PET-MAD-S 1.6+D3(BJ) (machine-learned potential) gives a neutral V(Te) center (site 9 of 9) in BiSbTe3 [P1] (30-atom simulation cell, with respect to the elemental phases) a defect formation enthalpy ΔHf of 1.71 eV.

DFT-PBE gives 4H-SiC (10-10) (H-capped slab of thickness 5.4 Å) a theoretical bandgap of 3.15 eV. In the lab, bulk SiC (4H, P63mc) shows a band gap of 3.26 eV (300 K).

DFT-PBE gives a Ti(Hf) center (next to 6 C) in Hf4C3N [Pm-3m] (on 1 of 16 sublattice sites) a substitution energy E_sub of 0.43 eV.

r²SCAN+rVV10 gives a two-dimensional (2D) nanosheet of cadmium manganese chloride CdMnCl4 [P2/m] (2-layer-thick film) a theoretical bandgap of 3.11 eV.